orthorhombic MgGaAlS₄ (Imma) | r2SCAN | E(VB) − E(VB−1): 0.22 eV
RbUTaS6 (P312) | r²SCAN+rVV10 | E(VB) − E(VB−1): 0.30 eV
AcI3 (P63/m) | r²SCAN+rVV10 | E(VB) − E(VB−1): 0.00 eV
NaPbRhF6 (P42nm) | r2SCAN | E(VB) − E(VB−1): 0.00 eV
T-YTaO4 (I41/a) | r2SCAN | E(VB) − E(VB−1): 0.00 eV
PbCuScS3 (Cmcm) | r2SCAN | E(VB) − E(VB−1): 0.01 eV
triclinic C₉H₆O₈Pb₂ (P-1) | r²SCAN+rVV10 | E(VB) − E(VB−1): 0.00 eV
monoclinic Rb₅KO₃ (P2/m) | r²SCAN+rVV10 | E(VB) − E(VB−1): 0.00 eV
trigonal K₂Pt(SH)₆ (P-3) | r²SCAN+rVV10 | E(VB) − E(VB−1): 0.02 eV
orthorhombic Ag₂BiGaS₄ (Pmn2₁) | r2SCAN | E(VB) − E(VB−1): 0.00 eV
triclinic C₁₂H₂₆N₈O₁₀Pt (P-1) | r²SCAN+rVV10 | E(VB) − E(VB−1): 0.00 eV
orthorhombic FrH₂AsO₄ (Fdd2) | r2SCAN | E(VB) − E(VB−1): 0.00 eV
C8H8HgN4S2 (Fdd2) | r²SCAN+rVV10 | E(VB) − E(VB−1): 0.00 eV
BaNb2O6 (C2/m) | r2SCAN | E(VB) − E(VB−1): 0.08 eV
NbON (Fdd2) | r2SCAN | E(VB) − E(VB−1): 0.09 eV
tetragonal AgGaSiSe₄ (I-4) | r²SCAN+rVV10 | E(VB) − E(VB−1): 0.27 eV